Calculations on Li$_3$Hg$_2$In$_3$Se$_6$S$_2$ [P1] with r²SCAN yield a v$_t$ (polycrystal) of 1.701 km s⁻¹ and a Debye temperature from elastic constants of 191.3 K.
Calculations on MgZnAg$_4$Si$_2$S$_8$ [Amm2] with PET-MAD-S 1.6 (machine-learned potential) yield a v$_t$ (polycrystal) of 2.155 km s⁻¹ and a Debye temperature from elastic constants of 261.0 K.
With PBEsol, we obtain for Sr$_2$HfS$_4$ [Pbam] a v$_t$ (polycrystal) of 2.566 km s⁻¹ and a Debye temperature from elastic constants of 294.4 K.
Calculations on ZrMnZn2Cu2 [Imm2] with LDA yield a v$_t$ (polycrystal) of 2.947 km s⁻¹ and a Debye temperature from elastic constants of 412.6 K.
With SevenNet-l3i5+D3(BJ) (machine-learned potential), we obtain for Cd$_8$O$_2$SeS$_5$ [Pm] a v$_t$ (polycrystal) of 1.625 km s⁻¹ and a Debye temperature from elastic constants of 192.2 K.
Calculations on Be$_2$GeSiAs$_3$P [P1] with r²SCAN yield a v$_t$ (polycrystal) of 3.922 km s⁻¹ and a Debye temperature from elastic constants of 484.9 K.
Calculations on Fe$_4$Co$_8$Si$_3$Ge [Pm$\bar{3}$m] with PET-OMat-S (machine-learned potential) yield a v$_t$ (polycrystal) of 2.893 km s⁻¹ and a Debye temperature from elastic constants of 431.4 K.
With SevenNet-l3i5 (machine-learned potential), we obtain for Y$_2$Sc$_6$SbAs$_7$ [Imm2] a v$_t$ (polycrystal) of 2.720 km s⁻¹ and a Debye temperature from elastic constants of 320.4 K.